Calculated properties

Compound & Symmetry & Functional & Maximum spin moment within an atomic sphere [μ_B] \\
\hline
AlCrH6K & P-6m2, no. 187 & r2SCAN & 1.40 \\
CFe2Ge2ScZr & Cm, no. 8 & r2SCAN & 2.22 \\
CrIr2Mg & P4/mmm, no. 123 & r2SCAN & 2.42 \\
MgMn4Rh5 & P4/mmm, no. 123 & r2SCAN & 3.74 \\
K2HgMnCl6 & P-1 & r²SCAN+U+rVV10 & 4.45 \\
YbAu4 & I4/m & r2SCAN & 0.35 \\
Cd4CoPo5 & I-4, no. 82 & r²SCAN+rVV10 & 2.31 \\
Ge2MnTi8 & Immm, no. 71 & r2SCAN & 0.87 \\